First-principles data

LiCuMnSe2 (I-4) was studied in HSE06, where its ΔHf equals -0.90 eV per atom.
Within r2SCAN+U, LiCdFeF6 (P-31c) is found to have a ΔHf of -2.72 eV per atom.
Within r2SCAN, LiYSF2 (Cmcm) is found to have a ΔHf of -3.25 eV per atom.
boron oxyfluoride (BOF) (P6_3) was studied in r2SCAN+rVV10, where its ΔHf equals -2.73 eV per atom. When B3O3F3 (phase not stated) is measured, the formation enthalpy is -2454 kJ/mol, or -2.826 eV/atom (298.15 K, solution calorimetry).